Computed values

| Compound | Case | Functional | Remark | Quadrupole coupling C_Q of ¹⁷O [MHz] |
|---|---|---|---|---|
| amorphous InGaZnO4 of low density (5.24 g/cm³) | O atom (bonded to 1 In, 2 Ga and 1 Zn; 3.37 Å from the defect) at an O vacancy holding one H (charge +1; as H on metal; the missing O was bonded to 2 In and 2 Zn; nearest metals Zn at 1.7 Å, In at 2.3 Å, Zn at 2.4 Å, In at 2.8 Å and Zn at 4.3 Å) | HSE06 on r²SCAN geometries | such values missed their lab check; a learned potential made the glass; includes a lasting rearrangement of the glass | -0.88 |